Simulation summary

compound & symmetry & system & theory & remark & substitution energy [eV] \\
\hline
monoclinic Sr2Ga3 intermetallic & C2/c, no. 15 & Ge_Ga (site 3 of 3), substituted fraction x = 1/18 & r²SCAN+D3(BJ) & - & -0.6 \\
orthorhombic Cd2 O1 S1 & Pnma, no. 62 & Zn_Cd (4-fold site), substituted fraction x = 1/16 & LDA & doubtful: it includes the strain energy of another functional's geometry & -0.8 \\